Relaxed structures from a DFT study of these cases:
- an N vacancy with added F near the interface of SiO2 on the polar faces of GaN
- an N vacancy near the interface of SiO2 on the polar faces of GaN

They can include metastable forms and reference structures, such as a clean host or a free molecule. Learned potentials proposed many of the starting structures, and made any amorphous part.

A periodic cell (FGa79H6N74O73Si33, charge +1, net moment 1 μB), relaxed in r2SCAN:
266
Lattice="11.4786 0 0 -0.4415 11.4701 0 0.483 -0.349 25.1699" pbc="T T T"
N 2.294 8.858 0.421
N 8.456 7.215 0.489
N 4.589 11.12 0.587
N 9.386 4.18 0.684
N 3.207 5.743 0.698
N 0.109 6.487 0.697
N 5.405 8.026 0.662
N 1.881 0.468 0.835
N 1.005 3.474 0.836
N 6.242 4.889 0.76
N 10.704 9.57 0.814
N 7.719 10.358 0.833
N 10.311 1.193 0.892
N 7.2 1.922 0.878
N 4.092 2.726 0.95
Ga 8.03 5.443 1.201
Ga 1.867 7.076 1.243
Ga 10.251 7.744 1.235
Ga 4.061 9.357 1.195
Ga 3.708 0.881 1.33
Ga 11.123 4.747 1.345
Ga 4.973 6.229 1.32
Ga 7.194 8.555 1.303
Ga 1.022 10.097 1.301
Ga 6.752 0.109 1.366
Ga 8.978 2.433 1.42
Ga 2.752 4.007 1.42
Ga 0.558 1.709 1.486
Ga 5.867 3.16 1.471
Ga 9.451 10.895 1.481
N 8.079 5.506 3.23
N 1.89 7.053 3.236
N 10.245 7.782 3.232
N 4.083 9.322 3.207
N 6.745 0.123 3.333
N 3.671 0.895 3.318
N 11.144 4.728 3.309
N 4.967 6.274 3.292
N 7.182 8.538 3.266
N 1.015 10.075 3.268
N 0.577 1.683 3.41
N 8.946 2.442 3.379
N 5.86 3.182 3.42
N 2.762 3.985 3.359
N 9.411 10.85 3.408
Ga 6.313 4.998 3.691
Ga 9.381 4.237 3.945
Ga 3.196 5.777 3.931
Ga 0.112 6.529 3.89
Ga 8.506 7.277 3.917
Ga 5.407 8.068 3.905
Ga 2.339 8.823 3.919
Ga 10.738 9.548 3.935
Ga 4.536 11.084 3.946
Ga 1.902 0.379 3.954
Ga 10.286 1.171 4.018
Ga 7.195 1.893 3.99
Ga 4.064 2.678 3.98
Ga 0.993 3.476 3.987
Ga 7.632 10.318 3.96
N 1.88 0.378 5.911
N 7.179 1.901 5.934
N 4.061 2.688 5.938
N 1.002 3.457 5.922
N 9.369 4.236 5.904
F 6.317 4.975 5.864
N 3.217 5.761 5.886
N 0.112 6.52 5.869
N 8.498 7.282 5.889
N 5.421 8.056 5.887
N 2.344 8.829 5.887
N 10.743 9.564 5.892
N 7.634 10.31 5.919
N 4.541 11.099 5.916
N 10.278 1.165 5.966
Ga 11.171 4.724 6.537
Ga 1.873 7.051 6.508
Ga 10.283 7.813 6.543
Ga 6.758 0.094 6.577
Ga 3.622 0.87 6.564
Ga 0.587 1.669 6.574
Ga 8.942 2.443 6.554
Ga 5.802 3.007 6.628
Ga 2.742 3.992 6.574
Ga 7.183 8.547 6.59
Ga 4.093 9.338 6.579
Ga 1.007 10.082 6.583
Ga 9.411 10.82 6.553
Ga 8.242 5.564 6.668
Ga 4.832 6.412 6.654
N 1.926 7.041 8.433
N 6.759 0.134 8.53
N 3.638 0.898 8.511
N 0.603 1.664 8.527
N 8.917 2.447 8.474
N 5.839 3.221 8.514
N 2.712 4.006 8.507
N 11.135 4.71 8.477
N 10.255 7.794 8.492
N 7.191 8.553 8.547
N 4.124 9.312 8.545
N 9.431 10.805 8.5
N 8.03 5.504 8.568
N 4.981 6.275 8.556
N 1.014 10.086 8.557
Ga 10.27 1.162 9.036
Ga 0.153 6.518 9.017
Ga 4.025 2.718 9.099
Ga 7.174 1.931 9.168
Ga 0.967 3.45 9.21
Ga 9.381 4.2 9.163
Ga 3.189 5.763 9.212
Ga 8.511 7.298 9.235
Ga 2.334 8.793 9.162
Ga 10.746 9.54 9.228
Ga 7.675 10.34 9.189
Ga 4.539 11.126 9.152
Ga 1.9 0.39 9.251
Ga 6.258 4.981 9.257
Ga 5.458 8.045 9.251
N 10.229 1.18 10.909
N 0.223 6.518 10.877
N 3.983 2.756 10.971
N 7.124 1.953 11.101
N 9.356 4.201 11.086
N 3.222 5.76 11.122
N 2.374 8.794 11.105
N 7.738 10.362 11.131
N 4.532 11.148 11.127
N 0.896 3.425 11.225
N 8.508 7.267 11.195
N 1.926 0.404 11.298
N 6.214 4.951 11.252
N 5.48 8.053 11.252
N 10.788 9.482 11.262
Ga 11.107 4.841 11.629
Ga 4.12 9.343 11.551
Ga 6.797 0.152 11.725
Ga 0.428 1.565 11.741
Ga 8.923 2.41 11.695
Ga 10.352 7.59 11.704
Ga 9.536 10.903 11.705
Ga 3.745 1.043 11.777
Ga 5.717 3.114 11.756
Ga 2.711 3.994 11.821
Ga 8.015 5.446 11.786
Ga 1.889 6.999 11.809
Ga 7.27 8.616 11.916
Ga 1.094 10.031 11.933
Ga 4.911 6.266 11.979
O 10.626 6.045 13.067
O 10.965 0.332 13.202
O 4.888 2.041 13.221
H 2.725 3.94 13.343
H 1.671 6.924 13.314
O 6.651 -0.171 13.462
O 8.934 1.984 13.453
O 8.18 5.3 13.571
O 7.413 8.932 13.705
O 1.475 9.771 13.673
O 4.81 6.363 13.798
Si 9.828 0.928 14.279
Si 9.601 5.578 14.26
Si 7.081 10.352 14.428
Si 4.968 2.428 14.829
O 8.509 11.114 14.763
O 6.066 3.641 14.876
O 3.178 8.082 14.898
O 10.142 4.245 14.966
Si 2.399 9.5 14.952
O 3.56 10.649 14.958
Si 3.94 6.673 15.129
O 3.514 2.914 15.338
O 2.824 5.489 15.329
O 9.628 6.833 15.279
O 10.589 1.682 15.486
O 0.986 3.508 15.686
O 6.108 10.238 15.732
O 5.445 1.203 15.754
Si 10.899 3.21 15.949
Si 2.498 4.025 15.94
O 7.378 5.847 16.034
Si 4.744 11.083 15.987
Si 6.785 4.32 16.169
O 1.552 9.572 16.312
Si 8.525 6.954 16.445
O 4.794 6.794 16.54
O 7.911 3.3 16.708
O 8.195 8.532 16.657
O 10.51 9.881 16.851
O 5.626 4.448 17.301
O 10.357 3.363 17.483
O 2.635 4.106 17.524
Si 0.501 9.6 17.511
Si 9.031 9.66 17.488
O 4.225 10.81 17.492
O 8.119 10.984 17.681
Si 5.275 5.941 17.858
O 9.124 6.478 17.87
Si 8.824 3.21 18.055
O 0.526 8.174 18.3
O 0.913 10.802 18.537
O 6.607 6.438 18.687
O 8.58 1.826 18.835
Si 2.752 4.872 18.923
O 4.067 5.827 18.919
Si 4.879 -0.169 19.021
Si 8.014 0.323 18.992
O 9.388 9.204 19.01
O 6.423 0.282 19.14
O 8.358 4.37 19.097
Si 8.14 5.979 19.062
O 1.461 5.807 19.196
O 3.993 1.168 19.282
Si 0.997 7.306 19.587
O 2.906 3.67 19.972
O 4.032 10.056 20.006
Si 1.196 -0.129 20.065
O 2.273 8.051 20.241
O 1.645 1.411 20.289
Si 3.125 2.109 20.287
O 8.148 11.081 20.34
Si 9.436 10.113 20.36
O 8.601 6.633 20.458
O 10.697 11.113 20.493
O 11.241 7.14 20.648
Si 2.873 9.385 20.932
O 1.685 10.475 21.061
Si 9.779 7.374 21.285
O 9.487 8.958 21.479
O 3.958 2.201 21.671
O 5.362 0.043 22.307
O 3.248 8.945 22.464
Si 4.835 1.473 22.79
O 9.673 6.755 22.813
O 5.736 8.958 23.374
O 4.918 4.462 23.506
O 11.063 4.578 23.52
O 2.32 5.04 23.539
O 1.117 7.647 23.493
O 6.049 2.23 23.575
O 9.767 2.216 23.602
O 8.363 4.414 23.646
O 6.975 6.555 23.637
O 1.123 1.2 23.722
Ga 5.603 10.696 23.748
O 7.788 -0.243 23.8
O 4.278 6.906 23.779
O 8.308 8.636 23.817
Si 2.279 8.707 23.757
O 9.916 10.645 23.817
O 3.707 1.012 23.939
Ga 6.603 3.996 23.939
Ga 0.753 5.898 23.894
Si 8.53 7.053 23.914
O 1.617 10.198 23.867
Si 9.797 3.755 24.024
Ga 10.858 0.888 24.078
Si 3.768 5.382 24.064
Si 5.737 7.559 24.053
Si 2.308 0.276 24.24
Si 8.447 10.169 24.228
H 7.662 1.531 25.02
H 1.496 3.069 24.982
H 11.132 9.344 24.967
H 4.641 2.398 25.103

A periodic cell (FGa79H6N74O73Si33, charge +1, net moment 1 μB), relaxed in r2SCAN:
266
Lattice="11.4786 0 0 -0.4415 11.4701 0 0.483 -0.349 25.1699" pbc="T T T"
N 2.297 8.854 0.429
N 8.459 7.212 0.492
N 4.59 11.115 0.595
N 9.391 4.175 0.686
N 3.211 5.741 0.707
N 0.112 6.484 0.705
N 5.406 8.019 0.672
N 1.882 0.464 0.839
N 1.008 3.472 0.843
N 6.246 4.883 0.761
N 10.705 9.567 0.821
N 7.72 10.352 0.838
N 10.312 1.19 0.899
N 7.206 1.912 0.875
N 4.086 2.72 0.946
Ga 8.035 5.438 1.203
Ga 10.253 7.741 1.241
Ga 4.064 9.352 1.206
Ga 3.708 0.876 1.336
Ga 4.979 6.222 1.334
Ga 1.87 7.073 1.254
Ga 7.194 8.55 1.311
Ga 1.023 10.094 1.307
Ga 6.754 0.103 1.373
Ga 8.979 2.431 1.428
Ga 2.755 4.005 1.429
Ga 11.126 4.744 1.352
Ga 0.561 1.706 1.491
Ga 5.866 3.147 1.456
Ga 9.451 10.892 1.486
N 8.089 5.502 3.218
N 1.895 7.051 3.244
N 10.248 7.779 3.238
N 4.085 9.316 3.214
N 6.746 0.114 3.338
N 3.671 0.889 3.323
N 11.15 4.727 3.315
N 4.979 6.262 3.307
N 7.181 8.532 3.272
N 1.015 10.073 3.274
N 0.578 1.682 3.415
N 8.946 2.442 3.388
N 5.857 3.161 3.393
N 2.766 3.985 3.365
N 9.41 10.848 3.413
Ga 6.326 4.974 3.676
Ga 0.117 6.528 3.899
Ga 8.505 7.27 3.915
Ga 5.407 8.061 3.927
Ga 2.34 8.821 3.928
Ga 10.738 9.546 3.939
Ga 1.902 0.377 3.958
Ga 10.286 1.169 4.021
Ga 7.191 1.886 3.996
Ga 4.069 2.676 3.976
Ga 0.999 3.475 3.994
Ga 9.388 4.237 3.955
Ga 3.203 5.776 3.953
Ga 7.632 10.311 3.966
Ga 4.536 11.078 3.954
F 6.697 4.612 5.654
N 1.882 0.383 5.915
N 7.181 1.874 5.941
N 4.068 2.697 5.935
N 1.013 3.458 5.927
N 9.404 4.238 5.916
N 3.202 5.78 5.898
N 0.112 6.527 5.876
N 8.491 7.276 5.888
N 5.402 8.078 5.897
N 2.335 8.838 5.894
N 10.739 9.563 5.896
N 7.635 10.301 5.925
N 4.535 11.101 5.922
N 10.281 1.163 5.969
Ga 8.943 2.444 6.545
Ga 11.183 4.728 6.54
Ga 1.882 7.057 6.516
Ga 10.275 7.809 6.54
Ga 6.755 0.086 6.578
Ga 3.626 0.88 6.562
Ga 0.589 1.674 6.573
Ga 5.814 3.019 6.614
Ga 2.752 4.011 6.571
Ga 4.924 6.33 6.645
Ga 7.165 8.538 6.586
Ga 4.087 9.332 6.585
Ga 1.003 10.086 6.584
Ga 9.407 10.819 6.552
Ga 8.228 5.553 6.654
N 1.912 7.053 8.442
N 6.753 0.138 8.533
N 3.633 0.911 8.51
N 0.598 1.671 8.527
N 8.912 2.452 8.469
N 5.839 3.232 8.504
N 2.708 4.019 8.508
N 11.133 4.716 8.48
N 10.244 7.799 8.491
N 7.18 8.557 8.547
N 9.424 10.809 8.5
N 8.022 5.505 8.559
N 4.95 6.303 8.607
N 4.112 9.328 8.555
N 1.005 10.096 8.561
Ga 10.264 1.169 9.029
Ga 0.144 6.526 9.015
Ga 4.025 2.733 9.09
Ga 4.532 11.138 9.149
Ga 1.896 0.4 9.247
Ga 7.169 1.939 9.159
Ga 0.965 3.458 9.206
Ga 9.374 4.206 9.153
Ga 6.237 5.001 9.247
Ga 3.178 5.78 9.221
Ga 8.498 7.299 9.225
Ga 2.324 8.801 9.164
Ga 10.737 9.545 9.224
Ga 7.667 10.342 9.185
Ga 5.443 8.056 9.252
N 10.221 1.186 10.902
N 0.212 6.526 10.875
N 3.978 2.767 10.964
N 7.116 1.96 11.095
N 9.345 4.208 11.079
N 3.202 5.766 11.138
N 2.363 8.803 11.109
N 7.731 10.369 11.128
N 4.523 11.159 11.127
N 0.886 3.431 11.222
N 8.496 7.272 11.187
N 1.921 0.414 11.295
N 6.205 4.959 11.251
N 5.471 8.067 11.262
N 10.779 9.489 11.261
Ga 4.111 9.353 11.53
Ga 11.096 4.848 11.62
Ga 6.791 0.161 11.722
Ga 0.419 1.572 11.732
Ga 8.915 2.417 11.686
Ga 5.711 3.124 11.749
Ga 10.339 7.595 11.695
Ga 9.527 10.911 11.697
Ga 3.74 1.056 11.769
Ga 2.701 3.998 11.823
Ga 8.004 5.451 11.783
Ga 1.874 7.009 11.816
Ga 7.262 8.623 11.915
Ga 1.085 10.041 11.935
Ga 4.901 6.272 11.976
O 10.612 6.052 13.058
O 10.965 0.345 13.192
O 4.88 2.047 13.217
H 2.709 3.907 13.344
H 1.637 6.953 13.32
O 8.931 1.992 13.444
O 6.647 -0.169 13.458
O 8.171 5.305 13.568
O 7.418 8.938 13.702
O 1.473 9.791 13.675
O 4.81 6.365 13.796
Si 9.826 0.938 14.27
Si 9.593 5.584 14.255
Si 7.082 10.358 14.424
Si 4.963 2.433 14.826
O 8.51 11.122 14.752
O 6.062 3.646 14.87
O 3.178 8.089 14.882
O 10.139 4.25 14.956
Si 2.399 9.507 14.951
O 3.562 10.653 14.957
Si 3.937 6.679 15.124
O 3.512 2.921 15.341
O 2.82 5.496 15.323
O 9.624 6.837 15.276
O 10.586 1.69 15.478
O 5.444 1.208 15.75
O 0.982 3.516 15.681
O 6.112 10.246 15.729
Si 10.896 3.218 15.942
Si 2.494 4.033 15.938
O 7.373 5.854 16.031
Si 4.746 11.088 15.986
Si 6.779 4.327 16.163
O 1.557 9.568 16.314
Si 8.522 6.959 16.442
O 4.788 6.803 16.537
O 7.905 3.306 16.703
O 8.196 8.538 16.656
O 10.515 9.881 16.852
O 5.619 4.456 17.294
O 10.351 3.371 17.476
O 2.625 4.118 17.522
Si 0.505 9.596 17.513
Si 9.036 9.663 17.488
O 4.228 10.811 17.491
O 8.127 10.989 17.678
Si 5.271 5.948 17.854
O 9.121 6.482 17.868
Si 8.819 3.216 18.049
O 0.528 8.168 18.299
O 0.919 10.795 18.541
O 6.604 6.444 18.682
O 8.576 1.832 18.828
Si 2.752 4.875 18.925
O 4.064 5.834 18.916
Si 4.883 -0.173 19.022
Si 8.018 0.326 18.989
O 9.39 9.207 19.01
O 6.427 0.277 19.138
O 8.352 4.375 19.093
Si 8.136 5.983 19.059
O 1.461 5.806 19.212
O 3.998 1.164 19.285
Si 0.995 7.306 19.592
O 2.919 3.668 19.967
O 4.037 10.05 20.005
Si 1.202 -0.128 20.067
O 2.267 8.058 20.247
O 1.646 1.415 20.281
Si 3.129 2.107 20.286
O 8.156 11.09 20.337
Si 9.439 10.114 20.361
O 8.596 6.635 20.456
O 10.705 11.107 20.498
O 11.235 7.144 20.648
Si 2.877 9.387 20.937
O 1.698 10.487 21.066
Si 9.773 7.375 21.287
O 9.479 8.96 21.48
O 3.957 2.195 21.673
O 5.366 0.037 22.309
O 3.251 8.943 22.468
Si 4.837 1.467 22.79
O 9.669 6.754 22.813
O 5.735 8.955 23.388
O 4.92 4.461 23.511
O 11.065 4.579 23.523
O 1.123 7.641 23.497
O 6.049 2.227 23.574
O 9.773 2.213 23.603
O 8.366 4.41 23.648
O 2.323 5.032 23.552
O 6.975 6.552 23.645
O 1.124 1.194 23.727
O 7.79 -0.248 23.803
O 4.277 6.904 23.788
O 8.309 8.634 23.82
Si 2.284 8.701 23.763
O 9.918 10.641 23.825
Ga 5.604 10.694 23.756
O 3.709 1.004 23.938
Ga 6.605 3.993 23.942
Ga 0.758 5.894 23.903
Si 8.531 7.051 23.919
O 1.619 10.191 23.872
Si 9.8 3.752 24.028
Ga 10.86 0.884 24.086
Si 3.771 5.378 24.074
Si 5.736 7.555 24.064
Si 2.309 0.27 24.244
Si 8.448 10.165 24.233
H 7.678 1.514 25.018
H 1.501 3.069 24.989
H 11.133 9.341 24.974
H 4.62 2.39 25.098

A periodic cell (FGa79H6N74O73Si33), relaxed in r2SCAN:
266
Lattice="11.4786 0 0 -0.4415 11.4701 0 0.483 -0.349 25.1699" pbc="T T T"
N 2.291 8.849 0.433
N 8.457 7.213 0.485
N 4.585 11.111 0.59
N 9.383 4.172 0.676
N 6.238 4.877 0.738
N 3.205 5.736 0.7
N 0.108 6.478 0.716
N 5.405 8.018 0.663
N 1.872 0.46 0.837
N 7.215 1.895 0.84
N 10.699 9.565 0.826
N 7.718 10.35 0.831
N 10.305 1.193 0.906
N 4.047 2.712 0.911
N 0.993 3.475 0.857
Ga 8.03 5.437 1.199
Ga 4.062 9.347 1.214
Ga 3.698 0.869 1.343
Ga 4.973 6.219 1.325
Ga 1.868 7.064 1.272
Ga 10.249 7.739 1.257
Ga 7.192 8.547 1.318
Ga 1.017 10.089 1.32
Ga 6.751 0.099 1.378
Ga 8.967 2.436 1.442
Ga 5.844 3.112 1.377
Ga 2.743 4.008 1.443
Ga 11.106 4.742 1.378
Ga 0.555 1.707 1.503
Ga 9.446 10.893 1.495
N 8.076 5.507 3.191
N 10.249 7.776 3.244
N 4.085 9.306 3.212
N 6.742 0.103 3.333
N 3.659 0.874 3.32
N 5.825 3.106 3.286
N 11.125 4.727 3.336
N 4.984 6.257 3.285
N 1.903 7.038 3.257
N 7.185 8.533 3.266
N 1.013 10.067 3.28
N 0.572 1.685 3.423
N 8.929 2.451 3.396
N 2.758 3.986 3.374
N 9.411 10.853 3.417
Ga 6.308 4.928 3.598
Ga 0.12 6.525 3.92
Ga 8.501 7.265 3.934
Ga 5.417 8.053 3.941
Ga 2.343 8.813 3.937
Ga 1.893 0.374 3.968
Ga 10.273 1.181 4.032
Ga 7.167 1.885 3.993
Ga 4.067 2.666 3.965
Ga 0.987 3.484 4.011
Ga 9.348 4.256 4.002
Ga 3.23 5.771 3.984
Ga 10.733 9.543 3.953
Ga 7.632 10.31 3.972
Ga 4.533 11.069 3.96
F 6.656 4.273 5.373
N 1.879 0.387 5.921
N 7.179 1.828 5.943
N 4.064 2.688 5.927
N 0.994 3.49 5.942
N 3.332 5.777 5.923
N 0.152 6.529 5.889
N 8.524 7.31 5.888
N 5.425 8.111 5.894
N 2.346 8.831 5.898
N 10.748 9.571 5.905
N 7.652 10.318 5.924
N 4.532 11.098 5.925
N 10.278 1.19 5.976
N 9.296 4.309 5.955
Ga 8.919 2.482 6.543
Ga 11.108 4.752 6.543
Ga 1.956 7.028 6.519
Ga 10.284 7.796 6.542
Ga 6.758 0.071 6.582
Ga 3.628 0.88 6.558
Ga 0.589 1.694 6.572
Ga 5.818 2.998 6.607
Ga 2.765 4.031 6.565
Ga 5.209 6.27 6.644
Ga 7.193 8.556 6.574
Ga 4.103 9.316 6.583
Ga 1.012 10.08 6.582
Ga 9.418 10.835 6.553
Ga 7.874 5.623 6.657
N 1.927 7.051 8.446
N 6.76 0.137 8.541
N 3.641 0.915 8.511
N 0.605 1.677 8.529
N 8.915 2.461 8.473
N 5.847 3.236 8.504
N 2.72 4.023 8.507
N 11.136 4.722 8.487
N 10.259 7.806 8.499
N 7.196 8.564 8.55
N 9.433 10.819 8.504
N 8.035 5.52 8.629
N 4.968 6.306 8.633
N 4.123 9.329 8.561
N 1.017 10.098 8.561
Ga 10.265 1.182 9.024
Ga 0.157 6.529 9.009
Ga 4.036 2.74 9.085
Ga 9.371 4.227 9.146
Ga 4.539 11.138 9.144
Ga 1.903 0.404 9.235
Ga 7.174 1.944 9.155
Ga 0.974 3.47 9.19
Ga 3.207 5.788 9.211
Ga 8.513 7.3 9.231
Ga 5.457 8.052 9.247
Ga 2.336 8.8 9.157
Ga 10.747 9.55 9.216
Ga 7.676 10.343 9.186
Ga 6.255 5.013 9.27
N 10.23 1.191 10.903
N 0.222 6.53 10.877
N 3.989 2.769 10.964
N 7.124 1.961 11.097
N 9.358 4.207 11.089
N 3.212 5.768 11.14
N 2.372 8.806 11.107
N 7.74 10.373 11.135
N 4.532 11.161 11.128
N 0.9 3.437 11.215
N 8.51 7.282 11.208
N 1.927 0.416 11.293
N 6.212 4.956 11.283
N 5.484 8.07 11.272
N 10.791 9.495 11.258
Ga 4.123 9.352 11.517
Ga 11.105 4.849 11.614
Ga 6.798 0.164 11.719
Ga 0.432 1.583 11.711
Ga 8.923 2.422 11.685
Ga 10.351 7.603 11.688
Ga 9.539 10.915 11.692
Ga 3.745 1.056 11.755
Ga 5.72 3.126 11.752
Ga 2.711 4.002 11.817
Ga 8.018 5.454 11.785
Ga 1.885 7.009 11.81
Ga 7.273 8.627 11.92
Ga 1.094 10.043 11.926
Ga 4.909 6.274 11.978
O 10.639 6.044 13.07
O 10.961 0.336 13.198
O 4.883 2.048 13.222
H 2.71 3.903 13.34
H 1.654 6.967 13.317
O 8.937 1.996 13.449
O 6.654 -0.155 13.462
O 8.185 5.31 13.576
O 7.42 8.948 13.712
O 1.475 9.793 13.673
O 4.809 6.371 13.806
Si 9.829 0.937 14.269
Si 9.609 5.585 14.255
Si 7.084 10.368 14.426
Si 4.966 2.434 14.825
O 8.507 11.132 14.773
O 6.066 3.647 14.877
O 3.177 8.095 14.905
Si 2.397 9.512 14.949
O 10.14 4.258 14.982
O 3.558 10.66 14.963
Si 3.937 6.684 15.129
O 3.517 2.925 15.347
O 2.817 5.502 15.334
O 9.631 6.841 15.28
O 10.591 1.689 15.481
O 0.985 3.515 15.694
O 6.111 10.252 15.732
O 5.441 1.213 15.76
Si 10.898 3.215 15.949
Si 2.497 4.035 15.939
O 7.374 5.857 16.038
Si 4.745 11.092 15.987
Si 6.784 4.328 16.165
O 1.55 9.578 16.311
Si 8.526 6.959 16.441
O 4.787 6.803 16.546
O 7.909 3.309 16.709
O 8.194 8.537 16.66
O 10.51 9.886 16.856
O 5.626 4.456 17.301
O 10.355 3.358 17.488
O 2.634 4.118 17.525
Si 0.502 9.601 17.512
Si 9.03 9.665 17.489
O 4.229 10.808 17.493
O 8.12 10.99 17.684
Si 5.274 5.948 17.858
O 9.124 6.482 17.868
Si 8.822 3.214 18.055
O 0.527 8.172 18.299
O 0.919 10.798 18.541
O 6.606 6.445 18.687
O 8.568 1.833 18.837
Si 2.756 4.876 18.927
O 4.07 5.831 18.924
Si 4.877 -0.174 19.023
Si 8.012 0.326 18.996
O 9.384 9.208 19.011
O 6.421 0.277 19.145
O 8.358 4.377 19.097
Si 8.139 5.985 19.06
O 1.465 5.81 19.206
O 3.99 1.164 19.276
Si 0.994 7.308 19.592
O 2.915 3.669 19.969
O 4.027 10.052 20.008
Si 1.198 -0.126 20.066
O 2.264 8.061 20.247
O 1.643 1.417 20.277
Si 3.126 2.106 20.283
O 8.151 11.087 20.341
Si 9.437 10.115 20.361
O 8.597 6.641 20.455
O 10.699 11.115 20.489
O 11.234 7.139 20.643
Si 2.871 9.389 20.946
O 1.69 10.488 21.066
Si 9.775 7.374 21.291
O 9.491 8.961 21.478
O 3.96 2.187 21.663
O 5.373 0.028 22.301
O 3.241 8.942 22.474
Si 4.838 1.455 22.783
O 9.667 6.753 22.811
O 5.731 8.949 23.373
O 4.913 4.463 23.492
O 11.058 4.582 23.515
O 2.319 5.029 23.544
O 1.121 7.631 23.498
O 6.044 2.227 23.556
O 9.78 2.212 23.587
O 8.363 4.399 23.623
O 6.975 6.554 23.636
O 1.119 1.19 23.724
O 7.789 -0.257 23.784
O 4.274 6.901 23.783
O 8.31 8.636 23.805
Si 2.277 8.695 23.776
O 9.916 10.645 23.822
Ga 5.601 10.686 23.76
O 3.7 0.982 23.914
Ga 6.6 3.997 23.929
Ga 0.755 5.885 23.922
Si 8.529 7.055 23.92
O 1.605 10.183 23.872
Si 9.796 3.749 24.022
Ga 10.856 0.887 24.101
Si 3.766 5.375 24.072
Si 5.734 7.554 24.061
Si 2.3 0.262 24.245
Si 8.447 10.164 24.232
H 7.721 1.472 24.985
H 1.485 3.077 25.003
H 11.129 9.339 24.979
H 4.522 2.376 25.065
